Calculated properties

bare TiN(100), inhibitor layer of acetone (bound by acetone → C3H5O* + ½ H2), 1.78 nm² cell, 0.6 molecules per nm²; r2SCAN+rVV10; mean d(C-Ti) of the bonds to the surface: 2.52 angstrom; mean d(O-Ti) of the bonds to the surface: 2.01 angstrom; average Bader partial charge of the largest surface-bound fragment of a molecule: -0.69 e; change in cell dipole moment relative to the uninhibited surface, positive with the positive end outward: -0.15 e Å